Calculated properties

MgPd4Pt [Cmmm, #65], neutral boron interstitial defect, vs. pure elements, 36 atoms/cell / PBEsol / formation energy -1.03 eV
MgY3Zn4 [R-3m, #166], neutral vacant zinc site (8-fold site), vs. pure elements, 32 atoms/cell / PET-MAD-S 1.6 (machine-learned potential) / formation energy 1.11 eV